First-principles data

carbon interstitial at the coincident-site interface joining NiAl(110) to the O-terminated α-quartz-type SiO2(0001) face, 1 solute per 1.74 nm², 15:8 surface unit cell match, twist angle 30°, SiO2 strain 2.9% and 0.8% by r²SCAN (remark: this method missed its lab check; an idealized interface, with no sites tried inside the SiO2; the partner has distorted; the fracture surfaces are metastable; the conductor would break within itself first; the bare oxygen-rich face may have a lower form) => Rice-Wang change in work of separation per solute atom, solute on the NiAl fracture surface (negative if embrittling) -0.36 eV
fluorinated bixbyite Y2O3(111) slab with 3.1 bridge-site F atoms per nm² of surface, C atom (in CHO2; bonded to H and 2 O) of reacted HCOOH (split into CHO2 (on Y) and H (on O)), θ = 0.52 nm⁻² by r2SCAN ΔSCF on r2SCAN+rVV10 geometries (remark: not checked against measurements; other products may be lower) => initial-state part of the C 1s BE shift, referenced to C bonded to H and 2 O in gaseous HCOOH -0.21 eV
hexagonal La2O3, substitutional nickel on the lanthanum site, μ_tot(q = -1) = 2 μB, μ_tot(q = -2) = 1 μB, q = -1 in a metastable atomic configuration by HSE06 (remark: it has rearranged away from the named sites; such values missed their lab check) => free-to-bound emission linewidth at 0 K (electron capture in charge state -1) 0.47 eV
non-crystalline InGaZnO4 formed by cooling at 270 kelvin per picosecond, nearest metal to an H on metal at an O vacancy holding one H (charge -1; with two electrons trapped on metals) by HSE06 ΔSCF on r2SCAN geometries (remark: not checked against measurements; a learned potential made the glass; most sites may ionize in a larger cell; most sites include a lasting rearrangement of the glass; most sites are probably less stable than at charge +1) => 1σ scatter in ΔEB(Zn 2p) over 9 sites where the atom is Zn 0.21 eV
diamond cubic Si (space group Fd-3m), S on Si's site next to interstitial Ni, charge +1, spin 1/2, about C1 symmetry, nucleus: S with 1 Ni at 2.22 Å and 3 Si at 2.29 to 2.49 Å, part of the defect, 2.22 Å from the atom with the most spin by DD-PBE0 on HSE06 geometries => CQ(³³S) 19.2 MHz, integrated spin magnetization in the atom's Voronoi volume 0.064 electrons
first transition state encountered when aqueous F⁻ breaks the Sn-O bond of Sn(OH)3-OSn(OH)3 (a cluster representing SnO2), 3 further explicit waters, etchant at 1 mol/L, a path on which the metal first binds the new group; at this point: Sn-F forms and H transfer by ωB97M-V/SMD//B3LYP-D4 => Wiberg index of the scissile Sn–O bond to the leaving group 0.41, central Sn atomic charge (IAO) 1.96 e, net atomic charge of the leaving O from IAO population analysis -0.86 e, Wiberg bond index of the forming Sn–F bond 0.04
zincblende InP (space group F-43m, #216), indium vacancy neighboring substitutional yttrium on the indium site, in the lowest-energy configuration along its migration path by HSE06 (remark: a rival form or path lies close; the same calculation in r2SCAN missed its lab check) => relaxation volume ΔV_rel of the -3 charge state, Fermi energy at the valence band edge -8.8 Å3, relaxation volume for q = -3, EF at the CBM -51.3 Å3
non-crystalline Ga-Zn oxide of metal composition Ga:Zn = 1:1, O atom (bonded to 1 Ga and 3 Zn at 1.85 to 2.04 Å), quenched structure 6, no defects by r²SCAN (remark: such values missed their lab check; a learned potential made the glass) => ¹⁷O quadrupole coupling constant (C_Q) -1.83 MHz, EFG asymmetry parameter η 0.79
surface reaction CH3OH* → CH3O* + H* over Rh(111) in the presence of 1.3 adsorbed acac groups per nm², 1.57 nm² cell, acac: acetylacetonate by RPBE//rev-vdW-DF2 (remark: any barrier to entering the layer is left out) => transition-state energy relative to the gas-phase reactant 0.91 eV
La- and Nb-codoped o-ZrO2 (Pca2₁), La at 6.25% and Nb at 6.25% of the cation sublattice, Zr28La2Nb2O64 SQS (one configuration), (001) film strained biaxially by +2%, collective polarization reversal, anions crossing the cation planes, Pbcm-mediated by PBEsol (remark: the same calculation in r2SCAN+rVV10 missed its lab check; real films switch at far lower fields) => Ec (intrinsic, max. path slope, forward) 13.8 MV/cm, theoretical intrinsic coercivity from the steepest slope of the polarization-reversal path, backward 13.8 MV/cm
N migration along the hcp Ru (11-23)[1-100] symmetric tilt GB by r²SCAN (remark: this method missed its lab check) => Q along [1-100] (formation + migration) 0.81 eV, Q along [11-2-2] (formation + migration) 0.94 eV, change in diffusion activation energy from bulk to boundary (direction of lowest activation energy) -0.20 eV, activation energy in the easiest direction minus the bulk value, plus the segregation energy -1.74 eV
amorphous In-Ga-Zn-O (In:Ga:Zn = 4:1:1), In atom (bonded to 5 O; 3.09 Å from the defect) at interstitial H (charge +1; as a hydroxyl; nearest metals In at 2.6 Å, In at 2.7 Å, In at 2.7 Å, In at 3.0 Å and In at 3.1 Å) by r²SCAN (remark: not checked against measurements; a learned potential made the glass; without the cell's charged background, about 0.2 eV higher per unit of positive charge; with the core hole its sign may differ) => initial-state In 1s binding energy relative to the average for indium in the defect-free film 0.28 eV, initial-state ΔBE(In 1s) vs. the same atom without the defect 0.03 eV
diamond-cubic Ge, interstitial oxygen atom neighboring aluminum at a substitutional site, at the measured lattice, charge -1, Cs symmetry, local vibrational mode: the 2nd highest of 4 by HSE06 => harmonic wavenumber for a supercell of 64 lattice sites with single-k-point sampling 531 1/cm
amorphous Ga-Zn oxide (Ga:Zn = 1:5), metal with the most spin at an O vacancy (charge +1) by r²SCAN (remark: not checked against measurements; a learned potential made the glass; this method's Ga and In couplings were 30 to 70% too small in two measured radicals; the isotropic part lacks core polarization; such forms are almost never the stable ones; some sites aren't minima in HSE06; some sites have a separate and much higher structure than the next lower charge's) => mean isotropic hyperfine constant a_iso for ⁶⁹Ga over 17 sites where that is Ga 1341 MHz, lowest isotropic hyperfine constant a_iso for ⁶⁹Ga of 17 sites where that is Ga 454 MHz, maximum isotropic hyperfine coupling constant of ⁶⁹Ga over 17 sites where that is Ga 2019 MHz, 1σ of the isotropic ⁶⁹Ga HFC over 17 sites where that metal is Ga 522 MHz
SiC (space group F-43m, #216), tungsten replacing silicon at the carbon core of the Lomer edge dislocation, Burgers vector 1/2⟨110⟩, line along ⟨110⟩, glide plane (001), core structure: 5/7 ring, one defect per 12.3 Å of line by HSE06 on r2SCAN geometries (remark: not checked against measurements; the crystal between the cell's cores is strongly sheared) => equilibrium charge state q at the dislocation core for EF = E_VBM + Eg/2 1 e, most stable charge state in the bulk with the Fermi level at mid-gap 1 e, core-site defect level (+2/+1) above bulk Ev 0.79 eV, core-site defect level (+1/0) above bulk Ev 1.20 eV, ε(+2/+1) − E_VBM in the bulk 1.10 eV, ε(+1/0) − E_VBM in the bulk 1.76 eV
bilayer of BiTeCl (Te-Bi-Cl from the bottom) on BiTeCl (Cl-Bi-Te from the bottom) sliding from AcB CbA to AcB AcB stacking, atomic planes listed from the bottom, A/B/C for anions and a/b/c for cations by rev-vdW-DF2 (remark: not checked against measurements; sensitive to the choice of valence shells) => interlayer binding energy (in AcB AcB stacking) 17.02 meV/Å², sliding barrier (out of AcB AcB stacking) 32.99 meV per unit cell, sliding barrier per area (out of AcB AcB stacking) 2.109 meV/Å², sliding barrier (out of AcB CbA stacking) 15.07 meV per unit cell, peak interlayer shear stress (out of AcB AcB stacking) 418 MPa
aqueous reaction S(O)2(OH)(OOH) + H16Si10 (SMILES [SiH2]1[SiH]2[SiH2][SiH]3[SiH2][SiH]1[SiH2][SiH]([SiH2]2)[SiH2]3) → H2SO4 + H16OSi10 (SMILES O[SiH]1[SiH]2[SiH2][SiH]3[SiH2][SiH]([SiH2]2)[SiH2][SiH]1[SiH2]3), solutes in molecular (undissociated) form, 1 M in pure water, implicit solvation only by DLPNO-CCSD(T)/CBS//B3LYP-D4 plus ωB97M-V/SMD solvation (remark: checked against only a few measurements) => ΔrG(25 °C) -431.3 kJ mol⁻¹
α-Al2O3 (space group R-3c, #167), substitutional fluorine on the oxygen site neighboring substitutional carbon on the aluminum site, charge +1, spin 1/2, about C1 symmetry, nucleus: Al with 6 O at 1.76 to 2.17 Å, 3.14 Å from the atom with the most spin by PBEsol on HSE06 geometries (remark: the isotropic part lacks core polarization) => isotropic component of the aluminum-27 hyperfine interaction 18.6 MHz, axial part b of the aluminum-27 hyperfine interaction (A∥ = A_iso + 2b) 1.50 MHz
cubic BAs (space group F-43m), vanadium (V, which isn't a vacancy) on B's site, net spin 2 μB at charge 0 and 3 μB at charge -1, in a metastable form at charge -1 by HISS (remark: such barriers missed their lab check, and real ones can be far lower) => Eb (Marcus), electron capture, q = 0 0.05 eV
zincblende GaAs (space group F-43m, #216), substitutional zinc on the gallium site neighboring substitutional silicon on the arsenic site, charge state 0 by r²SCAN (remark: such values missed their lab check, which had only other elements; one k-point can split like atoms by about 0.3 eV) => average change in gallium 2p binding energy from its perfect-crystal value for 3 atoms 3.0 Å from the defect center (initial-state approximation) -0.42 eV, average change in gallium 2p binding energy from its perfect-crystal value for 2 atoms 4.2 Å from the defect center (initial-state approximation) -0.14 eV, Ga 2p binding energy shift from the defect-free crystal in the initial-state approximation, for one atom 5.0 Å from the defect centre (lower value of 2 site types at this distance) -0.03 eV, mean Ga 2p BE shift vs. defect-free bulk in the initial-state approximation (2 atoms 5.0 Å from the defect centre, higher-valued of 2 groups at this distance) 0.03 eV
O vacancy near the SiO2/Si0.5Ge0.5(001) interface, with Si0.5Ge0.5 strained to Si, 1.8 Å deep in the a-SiO2 layer measured from interface 1, bonded to 2 Si by HISS (remark: one site in one model; shallow levels aren't counted) => stable charge from the valence band maximum to the conduction band minimum of Si0.5Ge0.5 0.00 e
Mo3Si (space group Pm-3n, #223), free-standing (100) slab, 0.18 nm thick,, 1-atomic-layer film, top and bottom Mo/Si-terminated, 300 K, current along whichever in-plane ⟨100⟩ axis conducts less by r²SCAN (remark: not checked against measurements; partly reconstructed from the ideal cut; magnetic here, unlike the bulk, perhaps spuriously; functionals differ widely on its moments; gapped, so only thermal carriers conduct and the value is very unsure) => ballistic conductance divided by width (Gb/W) 0.0323 G₀/nm, area-specific ballistic conductance G_bal/A 0.0136 ×10¹⁵ S/m², ratio of ballistic conductance per cross-sectional area to that of the bulk 0.0165, σ/σ_bulk in the constant relaxation time approximation with τ = τ_bulk 0.0045, relative contribution of the higher-conductance spin channel to the ballistic conductance 52 %
the reaction TiCpCl3* → TiCl3* + (Cp)* on Al-terminated γ-TiAl(110) precovered with 3.7 CH3CH(CH2)CH3 per nm², 1.37 nm² cell by harmonic transition-state theory on optB88-vdW//rev-vdW-DF2 (remark: the same calculation in rev-vdW-DF2 missed its lab check on clean surfaces' barriers; the surface itself rearranges; the layer rearranges into a higher form than its reference, and a lower one may exist; may include a further rebuilding of the surface; no saddle, and the path may rise further; may be too fast, as any rise to the separated fragments isn't counted) => log10 k_fwd (s⁻¹) at 200 °C -6.2, log10 k_fwd (s⁻¹) at 300 °C -3.1, log10 k_fwd (s⁻¹) at 400 °C -0.9, base-10 logarithm of the reaction probability per incident gas molecule at 300 °C, if not blocked by the layer -14.2
fluorine transfer from adsorbed SiClF2 to the Si-terminated HfSi(210) surface (b < c < a setting) to form adsorbed SiClF by RPBE//rev-vdW-DF2 => transition-state energy relative to the adsorbed reactant 0.28 eV
gas-phase dissociative ionization e⁻ + MoCl3(NMe2) → MoCl3 + NMe2⁺ (rearranged) + 2 e⁻ by B2GP-PLYP-D3(BJ)//ωB97X-D3(BJ) (remark: not checked against measurements) => thermochemical threshold at 0 K 8.81 eV
amorphous In-Ga-Zn-O (In:Ga:Zn = 1:1:2), Zn atom (bonded to 5 O; to 4 O without the defect; 4.00 Å from the defect) at an O vacancy with one H 3.1 Å away (charge -1; as H on metal; the missing O was bonded to 1 In, 1 Ga and 2 Zn; the metals nearest to the vacant site are In at 1.7 Å, In at 2.1 Å, Zn at 2.2 Å, Ga at 2.7 Å and Zn at 3.2 Å) by r²SCAN (remark: such values missed their lab check; a learned potential made the glass; metals trap two of the electrons, and in HSE06 such forms are almost never as stable as charge +1; includes a lasting rearrangement of the glass) => C_Q (e²qQ/h) of ⁶⁷Zn 33.7 MHz, EFG asymmetry parameter η 0.88
one He atom on free-standing monolayer 1H-MoS2 with a vacancy of one Mo and three of its S neighbours (cut from the upper face), at the transition state for permeation by r2SCAN+rVV10 (remark: the defect has reconstructed, with an atom moved to another site) => signed height above the sheet's mid-plane -0.42 Å, in-plane offset d∥ relative to the defect center 0.22 Å, Bader net charge Q_He -0.06 e, nearest-neighbor distance from guest He to sheet S 2.24 Å, nearest-neighbor distance from guest He to sheet Mo 3.06 Å, pore expansion, average in-plane shift of the nearest S atoms away from the guest 0.26 Å
protolytic cleavage of a ligand from In(CH3)3 by HN(CH3)2 yielding In(N(CH3)2)(CH3)2 and CH4 in the gas phase by ωB97X-D3(BJ) => In–C bond distance (reacting bond, first reactant) 2.15 Å, Mayer bond order of the reacting In-C bond in the first reactant 1.03, Hirshfeld partial charge on the In atom of the first reactant 0.60 e, reacting H-N bond distance in reactant 2 1.01 Å, Mayer's bond order for the reacting hydrogen-nitrogen bond in the second-listed reactant 0.98
second transition state in the aqueous cleavage of the Ge-O bond of Ge(OH)F2-OSiH3 (a cluster model of SiGe's oxide) by water, 3 further explicit waters, in pure water, associative path; at this point: Ge-O forms by B3LYP-D4/C-PCM => internuclear distance of the scissile Ge–O bond to the leaving group 1.778 Å, magnitude of the unstable-mode frequency 86 1/cm, length of the forming Ge–O bond 2.931 Å, angle between the forming bond and the leaving-group bond 174 degrees
amorphous In-Ga-Zn-O (In:Ga:Zn = 5:1:6), Zn atom (bonded to 4 O; 3.31 Å from the defect) at an O vacancy holding two H (charge +2; as one H on metal and a hydroxyl; the missing O was bonded to 4 Zn; nearest metals Zn at 1.9 Å, Zn at 1.9 Å, Zn at 2.0 Å, Zn at 2.0 Å and Ga at 3.6 Å) by r²SCAN (remark: not checked against measurements; a learned potential made the glass; without the cell's charged background, about 0.2 eV higher per unit of positive charge; with the core hole its sign may differ) => initial-state Zn 1s binding energy relative to the average for zinc in the defect-free film 0.22 eV, initial-state ΔBE(Zn 1s) vs. the same atom without the defect 0.03 eV
C replacing O, plus added H, near the interface of an amorphous Al2O3 layer on amorphous In3GaZn2O8, 5.3 Å deep in a-In3GaZn2O8, measured from interface 1 by HSE06 (remark: one site in one model; includes a wider rearrangement of the stack; an unsure charge correction; the passivant doesn't stay bonded at the defect; its depth differs with its charge; not checked against measurements) => energy to release H to an interstitial site 5.3 Å into amorphous In3GaZn2O8, Fermi level at the VBM of amorphous In3GaZn2O8 -0.57 eV, hydrogen binding energy with respect to interstitial H 5.3 Å into amorphous In3GaZn2O8 (positive = bound), Fermi level in the middle of the amorphous In3GaZn2O8 band gap -0.57 eV, binding energy relative to interstitial H 5.3 Å into amorphous In3GaZn2O8, bound positive, Fermi level at the amorphous In3GaZn2O8 conduction band edge -0.57 eV
GaP (space group F-43m, #216), P-site Si at the 30° Ga-core Shockley partial, Burgers vector 1/6⟨112⟩, line along ⟨110⟩, glide plane (111), core structure: glide set, with its core atoms paired along the line, one defect per 15.4 Å of line by HSE06 on r2SCAN geometries (remark: not checked against measurements; includes the potential of a charged line, which depends on the cell) => core-site defect level (+1/-1) above bulk Ev 1.02 eV